Computed values

compound  symmetry  method  result
AgBiSCl2  Cmcm  r²SCAN  elastic constant (C44) 20.2 GPa; elastic constant (C55) 14.3 GPa; elastic constant (C66) 16.3 GPa
CaYRh<sub>2</sub>  Fm-3m, no. 225  r²SCAN  formation energy -0.61 eV/atom
La<sub>6</sub>PdAu<sub>2</sub>N  P2<sub>1</sub>/c, no. 14  r²SCAN  nearest neighbours (La–N) 2.56 Å; nearest neighbours (La–Pd) 2.93 Å; nearest neighbours (La–Au) 3.10 Å
Sc3Mn3Ge2Si  P-62m  r²SCAN  largest spin moment within a sphere 3.44 μB